{"formula": "titanium tantalum carbide TiTa2C3", "sg": "#71", "xc": "r²SCAN", "volume-normalized absorption cross section of a small nanosphere in water (400–700 nm) [μm²/μm³]": 18, "volume-normalized absorption cross section of a small nanosphere in water (700–1350 nm) [μm²/μm³]": 8.7}
{"formula": "Tl2CrPu3O12", "sg": "C2/m", "xc": "r²SCAN+U", "spin splitting between the valence band edges [eV]": 0.63, "spin splitting between the conduction band edges [eV]": 0.39}
{"formula": "Zn4Se3S", "sg": "R3m", "xc": "r²SCAN", "∂Eg/∂p [meV/GPa]": 58.4, "theoretical band-gap deformation potential dE_g/d ln V [eV]": -3.98, "theoretical rate of change of the minimum vertical gap with the natural logarithm of volume [eV]": -3.98, "bulk modulus (K) [GPa]": 68.1}
{"formula": "intermetallic Cu5Ag2", "sg": "#139", "xc": "r²SCAN", "imaginary part of the interband dielectric function at 3 eV": 5.2, "imaginary part of the interband dielectric function at 5 eV": 5.1}
{"formula": "barium lanthanum sulfide BaLa3S4", "sg": "#194", "xc": "r²SCAN+rVV10", "resistivity × MFP, worst axis [×10⁻¹⁶ Ω m²]": 32.2}
{"formula": "CmS2Br2", "sg": "#12", "xc": "r²SCAN+rVV10", "valence-band hole effective mass at an angle of 5° to c [m0]": 8.4, "mh* along b [m0]": 25}
{"formula": "thorium beryllium carbide Th2BeC2", "sg": "#139", "xc": "r²SCAN", "CIELAB lightness": 68, "CIELAB a*": 6, "CIE 1976 b* coordinate": 6, "C*": 9}
{"formula": "BaZr(AsO4)2", "sg": "#12", "xc": "r²SCAN shifted to the HSE06 gap", "index of refraction for b-polarized light (589 nm)": 1.73, "n (λ = 589 nm, E at 14° to a)": 1.75, "refractive index at 18° from [001] at a wavelength of 589 nm": 1.78}
{"formula": "ScMg3Au12", "sg": "P4/mmm", "xc": "r²SCAN", "CIELAB lightness": 84, "CIELAB a*": 4, "CIE 1976 b* coordinate": 13, "C*": 14}
{"formula": "SrNi2(PO4)2·2H2O", "sg": "#12", "xc": "r²SCAN+U", "electron effective mass for density of states calculations [m0]": 18, "conduction-band effective DOS at 300 K [cm⁻³]": 2e+21, "E(next same-spin CB) − E(lowest CB) [eV]": 0.00, "effective hole mass [m0]": 4.5, "mh* (DOS) [m0]": 4.0, "300 K effective density of valence-band states NV [cm⁻³]": 2e+20}
{"formula": "ScAlSi2", "sg": "I-4m2", "xc": "r²SCAN", "remark": "metallic, and in good metals electrons carry most of the heat", "bulk-to-shear modulus ratio": 1.80, "longitudinal elastic wave velocity (vl) [km/s]": 7.20, "S-wave velocity VS [km/s]": 4.07, "average sound speed v_avg [km/s]": 4.52, "θD [K]": 538, "minimum lattice thermal conductivity [W/(m K)]": 1.4}
{"formula": "KTl2BrF2", "sg": "P21/m", "xc": "r²SCAN+rVV10", "energy separation ΔE to the next valence band [eV]": 0.44}
{"formula": "ScPtIn5", "sg": "P4/mmm", "xc": "r²SCAN", "unscreened plasma energy of the conduction electrons [eV]": 5.34, "smallest eigenvalue of the unscreened plasma frequency tensor [eV]": 3.89, "lowest-energy plasmon [eV]": 12.00, "LSPR quality factor −ε′/ε″ (λ = 633 nm)": 0.23, "solar absorptance αs (opaque) [%]": 36, "fraction of daylight transmitted by a 10-nm-thick film [%]": 18}
{"formula": "sodium lead yttrium oxide NaPbYO3", "sg": "#11", "xc": "r²SCAN+rVV10", "Vzz(Na) [×10²¹ V/m²]": 2.21, "EFG asymmetry parameter η at the Na site": 0.15, "Na NQCC (absolute value) [MHz]": 5.55, "highest Na NQR frequency [MHz]": 2.79, "Vzz(Pb) [×10²¹ V/m²]": -29.4, "EFG asymmetry parameter η at the Pb site": 0.21}
{"formula": "barium copper niobate", "sg": "#12", "xc": "r²SCAN", "remark": "elastically unstable", "ρ [g/cm³]": 6.50}
{"formula": "niobium vanadium boride Nb3VB7", "sg": "#63", "xc": "r²SCAN", "elastic stiffness C44 [GPa]": 212, "elastic stiffness C55 [GPa]": 249, "elastic stiffness C66 [GPa]": 240}